According to rev-vdW-DF2, the band of the O-H stretch of OH bonded to Si (one mode per cell) at the reacting site after the step O-HfBr3* + NH3 → O-HfBr2(NH2)* + HBr (earlier: HfBr4 binds at O-H and loses Br as HBr) on hydroxylated (101) face of α-cristobalite SiO2 with 4.9 OH nm⁻² present as single silanols (simulation cell of 1.6 nm²) (remark: the product may have lower forms) has an avg. bond length (stretching bonds) of 0.972 Å.